* gaseous V(SMe)4⁺, singlet, cation of: tetrakis(methanethiolato)vanadium: ωB97X-D3(BJ) smallest vanadium–sulfur internuclear separation (central atom to ligand) 2.127 Å, maximum centre-to-ligand V–S distance 2.156 Å, smallest S–V–S valence angle 100 degrees, θ$_{max}$(S–V–S) 121 degrees